First-principles data

With optB86b-vdW on r2SCAN geometries, we obtain for Rh on Ta's site in Ta2AlC in P63/mmc (remark: not checked against measurements) a solution energy of Rh relative to bulk Rh and bulk Ta of 1.57 eV.